Calculations on atomic H adsorbed on Ir(111) precovered with 1.9 acac per nm² (1.61 nm² cell, acac: acetylacetonate) with r²SCAN+rVV10//rev-vdW-DF2 (remark: the same calculation in rev-vdW-DF2 missed its lab check on clean surfaces) yield a formation energy w.r.t. H$_2$ gas of -0.58 eV.